Computed values

crystal  theory  remark  result
a-AlHfOxNy (Al:Hf = 57:43, O:N = 77:23)  r²SCAN with HSE06's shift  a learned potential made the glass  calculated optical band gap (Tauc) 4.12 eV; n (λ = 633 nm) 2.013
a-Ge0.3Sb0.33Se0.37  r²SCAN with HSE06's shift  a learned potential made the glass; this method failed a lab check: Tauc gap, between like materials  calculated optical band gap (Tauc) 0.427 eV
amorphous Ge35As30Se35  r²SCAN with HSE06's shift  a learned potential made the glass; this method failed a lab check: Tauc gap, between like materials  calculated optical band gap (Tauc) 0.934 eV
a-Si0.42Al0.34Mg0.24O1.59  r²SCAN with HSE06's shift  a learned potential made the glass  calculated optical band gap (Tauc) 5.96 eV; n (λ = 633 nm) 1.585
amorphous Ti75Ge15Al10 oxide  r²SCAN with HSE06's shift  a learned potential made the glass  calculated optical band gap (Tauc) 4.13 eV; n (λ = 633 nm) 2.227
a-Ti0.52La0.36Al0.12O1.76  r²SCAN with HSE06's shift  a learned potential made the glass  calculated optical band gap (Tauc) 4.41 eV; n (λ = 633 nm) 2.163
a-Hf0.8Y0.11Ti0.09O1.945  r²SCAN with HSE06's shift  a learned potential made the glass  calculated optical band gap (Tauc) 4.51 eV; n (λ = 633 nm) 2.100
a-Si0.27Ta0.27Zr0.24La0.22O2.025  r²SCAN with HSE06's shift  a learned potential made the glass  calculated optical band gap (Tauc) 5.16 eV; n (λ = 633 nm) 1.945